Computed values

According to MACE-MPA-0 (machine-learned potential), Cu2Ru2NiIr [C2/m] has a volume of 13.0 Å³/atom.
According to GAM, FeB4O7 [Cmcm] has a largest spin moment on one atom of 3.623 μB.
According to r2SCAN meta-GGA, Cd substituting for Hg (site 1 of 2) in Ag3Hg2In3Te8 [P-4] (1 in 4) has a lattice constant a of 6.533 Å, a lattice constant c of 12.90 Å, a mean distance from the doped site to its 4 nearest neighbours of 2.834 Å and a change in volume per atom of -0.026 %.
At the r2SCAN meta-GGA level, the C(Si) defect in stannite HgCu2SiTe4 (1/4 substitution) shows a lattice constant a of 6.135 Å, a lattice constant c of 11.57 Å, a mean distance from the doped site to its 4 nearest neighbours of 2.270 Å and a change in volume per atom of -2.853 %.